Within r2SCAN meta-GGA, a (100) slab of Pb₅S₄Te in Immm (film 8.5 angstroms in thickness) is found to have an average nearest-neighbor distance ⟨d_NN⟩ of 2.751 angstrom, a z_max − z_min of the slab's atomic positions of 7.023 angstrom and a closest atom–atom distance of 2.692 angstrom.
A sheet of Ti2Sn2SSe7 in Cm (1 layer) was studied in r²SCAN+D3(BJ), where its average nearest-neighbor distance ⟨d_NN⟩ equals 2.560 angstrom, its thickness d from the bottommost to the topmost atom equals 3.127 angstrom, its unit cell dimension a equals 6.527 angstrom and its unit cell dimension b equals 7.242 angstrom.
A film, in (100) orientation, of Ca₂InIr₂ (approximately 10 Å thick, indexed in the ordered unit cell, with Ba on the outermost Ca sites) was studied in DFT (PBEsol), where its average nearest-neighbor distance ⟨d_NN⟩ equals 2.686 angstrom, its thickness d from the bottommost to the topmost atom equals 10.29 angstrom and its shortest interatomic distance between a substituted site and the remainder of the film equals 3.074 angstrom.
Within r2SCAN meta-GGA, a (112̄0) slab of AgAl₇ in R3̄m (film 4.3 angstroms in thickness) is found to have an average nearest-neighbor distance ⟨d_NN⟩ of 2.772 angstrom, a z_max − z_min of the slab's atomic positions of 2.930 angstrom and a closest atom–atom distance of 2.736 angstrom.
A (112̄0) slab of AuBiPdSn in P3m1 (film 4.3 angstroms in thickness) was studied in r2SCAN meta-GGA, where its average nearest-neighbor distance ⟨d_NN⟩ equals 2.685 angstrom, its z_max − z_min of the slab's atomic positions equals 2.852 angstrom and its closest atom–atom distance equals 2.647 angstrom.
Within r2SCAN meta-GGA, the (101) surface of Zr3Fe2Cu in P4/mmm (8.9 Å film) is found to have an average nearest-neighbor distance ⟨d_NN⟩ of 2.593 angstrom, a z_max − z_min of the slab's atomic positions of 7.441 angstrom and a closest atom–atom distance of 2.479 angstrom.
Within HSE06 hybrid DFT, the (110) surface of MgMnBi2S4Br2 in C2/m (11.1 Å film) (remark: not the ground state) is found to have an average nearest-neighbor distance ⟨d_NN⟩ of 2.540 angstrom, a z_max − z_min of the slab's atomic positions of 10.22 angstrom and a closest atom–atom distance of 2.475 angstrom.
The (101) surface of Co3Si in I4/mcm (8.0 Å film) was studied in DFT (PBEsol), where its average nearest-neighbor distance ⟨d_NN⟩ equals 2.309 angstrom, its z_max − z_min of the slab's atomic positions equals 6.396 angstrom and its closest atom–atom distance equals 2.227 angstrom.
The (001) surface of Sr5Ca2 in C2/c (10.6 Å film) was studied in DFT (PBEsol), where its average nearest-neighbor distance ⟨d_NN⟩ equals 3.977 angstrom, its z_max − z_min of the slab's atomic positions equals 9.772 angstrom and its closest atom–atom distance equals 3.916 angstrom.
Within r2SCAN meta-GGA, a (100) slab of Au₂SbSr₂ in Immm (film 11.4 angstroms in thickness) is found to have an average nearest-neighbor distance ⟨d_NN⟩ of 2.963 angstrom, a z_max − z_min of the slab's atomic positions of 9.415 angstrom and a closest atom–atom distance of 2.701 angstrom.
A film, in (101̄0) orientation, of GaMgPd (approximately 8 Å thick, indexed in the ordered unit cell, with Y on the outermost Ga sites) was studied in DFT (PBEsol), where its average nearest-neighbor distance ⟨d_NN⟩ equals 2.614 angstrom, its thickness d from the bottommost to the topmost atom equals 7.449 angstrom and its shortest interatomic distance between a substituted site and the remainder of the film equals 2.712 angstrom.
Within r2SCAN meta-GGA, a (100) slab of AuMnZn₂ in I4̄m2 (film 6.0 angstroms in thickness) is found to have an average nearest-neighbor distance ⟨d_NN⟩ of 2.696 angstrom, a z_max − z_min of the slab's atomic positions of 4.314 angstrom and a closest atom–atom distance of 2.633 angstrom.
Within r2SCAN meta-GGA, a (110) slab of HfIr₅Ta₄ in P4/mmm (film 4.1 angstroms in thickness) is found to have an average nearest-neighbor distance ⟨d_NN⟩ of 2.647 angstrom, a z_max − z_min of the slab's atomic positions of 2.323 angstrom and a closest atom–atom distance of 2.592 angstrom.
A film, in (0001) orientation, of Ge₃N₄ (~8 Å thick, outermost N replaced by P) was studied in DFT (PBEsol), where its average nearest-neighbor distance ⟨d_NN⟩ equals 1.839 angstrom, its thickness d from the bottommost to the topmost atom equals 8.643 angstrom and its shortest interatomic distance between a substituted site and the remainder of the film equals 2.344 angstrom.
The (11-20) surface of Zr3N2 in R3m (6.4 Å film) was studied in r2SCAN meta-GGA, where its average nearest-neighbor distance ⟨d_NN⟩ equals 2.108 angstrom, its z_max − z_min of the slab's atomic positions equals 4.887 angstrom and its closest atom–atom distance equals 2.014 angstrom.
Within r2SCAN meta-GGA, a (111) slab of CHf₂Ru₆ in Fm3̄m (film 18.3 angstroms in thickness) is found to have an average nearest-neighbor distance ⟨d_NN⟩ of 2.199 angstrom, a z_max − z_min of the slab's atomic positions of 16.01 angstrom and a closest atom–atom distance of 2.001 angstrom.